compound	symmetry	case	functional	remark	result
FeBiSe$_{3}$	R3m	-	DFT-PBEsol	-	average DOS within approximately ±0.2 eV of the Fermi level 0.817 states/eV per atom; near-E$_{F}$ spin polarization -47.98 %; largest atomic spin magnetic moment 2.392 μ_B
BiRuO3	R3c	-1.5% uniaxial strain along [0001]	DFT-PBE	-	average DOS within approximately ±0.2 eV of the Fermi level 0.670 states/eV per atom; ΔE vs. the undeformed cell 1.028 meV/atom; uniaxial stress (tension positive) -1.666 GPa
Cr$_{2}$Li$_{2}$CS	P4mm	-	PW91	-	average DOS within approximately ±0.2 eV of the Fermi level 0.673 states/eV per atom; near-E$_{F}$ spin polarization -2.66 %; largest atomic spin magnetic moment 0.417 μ_B
hexagonal MoNb2CN2	No. 187	-	TPSS	-	average DOS within approximately ±0.2 eV of the Fermi level 0.310 states/eV per atom
ReVHf	Imma	-	DFT-PBEsol	-	average DOS within approximately ±0.2 eV of the Fermi level 0.507 states/eV per atom
CuNi	P$\bar{6}$m2	-	BLYP	doubtful	average DOS within approximately ±0.2 eV of the Fermi level 0.828 states/eV per atom; near-E$_{F}$ spin polarization -20.54 %; largest atomic spin magnetic moment 0.157 μ_B
SrSiCS	-	isolated sheet	WC	doubtful	average DOS within approximately ±0.2 eV of the Fermi level 0.480 states/eV per atom
HfNbN2	P4/mmm	-	TPSS	-	average DOS within approximately ±0.2 eV of the Fermi level 0.424 states/eV per atom
ordered Sn$_{0.3}$Ge$_{0.6}$Si$_{0.1}$	R3m	(0001)-plane biaxial strain: -1%	DFT (LDA)	-	average DOS within approximately ±0.2 eV of the Fermi level 0.041 states/eV per atom; ΔE vs. the undeformed cell 2.322 meV/atom; average in-plane stress (tensile positive) -1.457 GPa
orthorhombic iron ditelluride	-	-	DFT-PBEsol	-	average DOS within approximately ±0.2 eV of the Fermi level 0.128 states/eV per atom
fluorite-type lutetium dihydride	-	(111)-plane biaxial strain: +0.5%	DFT-PBEsol	-	average DOS within approximately ±0.2 eV of the Fermi level 0.193 states/eV per atom; mean carrier speed at the Fermi energy 7.167 10⁵ m/s; ΔE vs. the undeformed cell 0.268 meV/atom; average in-plane stress (tensile positive) 1.140 GPa
ordered NbAs$_{0.5}$P$_{0.5}$	Imm2	shear strain of +3.6% between the [100] and [010] directions	DFT-PBE	doubtful	average DOS within approximately ±0.2 eV of the Fermi level 0.185 states/eV per atom
NbRh3	Pm-3m	-	DFT-r2SCAN	-	average DOS within approximately ±0.2 eV of the Fermi level 0.526 states/eV per atom; mean carrier speed at the Fermi energy 5.549 10⁵ m/s; Hill-averaged shear modulus G$_{H}$ 157.9 GPa; E$_{Hill}$ 397.3 GPa; stiffness matrix element C11 430.4 GPa; stiffness matrix element C12 195.7 GPa
Pt$_{5}$Ba	P6/mmm	-	SCAN	-	average DOS within approximately ±0.2 eV of the Fermi level 0.510 states/eV per atom
AgPdK$_{2}$F$_{6}$	Fm$\bar{3}$m	-	vdW-DF-cx	-	average DOS within approximately ±0.2 eV of the Fermi level 0.374 states/eV per atom
ZnHgFeCr	P4mm	-	DFT-PBEsol	not the ground state	average DOS within approximately ±0.2 eV of the Fermi level 0.816 states/eV per atom; mean carrier speed at the Fermi energy 2.027 10⁵ m/s; near-E$_{F}$ spin polarization -53.30 %; largest atomic spin magnetic moment 2.856 μ_B
AgTe3	Im-3m	+0.75% uniaxial strain along [111]	DFT (LDA)	doubtful	average DOS within approximately ±0.2 eV of the Fermi level 0.383 states/eV per atom; mean carrier speed at the Fermi energy 8.461 10⁵ m/s
FeLi$_{2}$Te$_{2}$	P$\bar{4}$m2	(001)-plane biaxial strain: -0.5%	DFT-PBE	not the ground state	average DOS within approximately ±0.2 eV of the Fermi level 0.834 states/eV per atom; near-E$_{F}$ spin polarization -96.82 %; largest atomic spin magnetic moment 3.324 μ_B; ΔE vs. the undeformed cell 0.180 meV/atom; average in-plane stress (tensile positive) -0.224 GPa
NbSn2S5Se	P3m1	-	PBE+D3(BJ)	-	average DOS within approximately ±0.2 eV of the Fermi level 0.284 states/eV per atom
Co$_{2}$FeSi$_{6}$	P$\bar{3}$m1	-	DFT-r2SCAN	-	average DOS within approximately ±0.2 eV of the Fermi level 0.484 states/eV per atom
Al$_{4}$N$_{3}$As	Pmm2	-	DFT-PBEsol	doubtful: the k-mesh, or the interpolation on it, may be too coarse	average DOS within approximately ±0.2 eV of the Fermi level 0.104 states/eV per atom
NiO	-	sheet, -2% biaxial strain in its plane	DFT-PBE	doubtful	average DOS within approximately ±0.2 eV of the Fermi level 0.766 states/eV per atom; ΔE vs. the undeformed cell 20.78 meV/atom
Zr$_{2}$CN	R$\bar{3}$m	-	DFT-PBE	-	average DOS within approximately ±0.2 eV of the Fermi level 0.252 states/eV per atom; mean carrier speed at the Fermi energy 8.162 10⁵ m/s
PdCo$_{2}$Fe	Pmmm	-	DFT (LDA)	-	average DOS within approximately ±0.2 eV of the Fermi level 1.027 states/eV per atom; mean carrier speed at the Fermi energy 2.814 10⁵ m/s; near-E$_{F}$ spin polarization -56.93 %; largest atomic spin magnetic moment 2.482 μ_B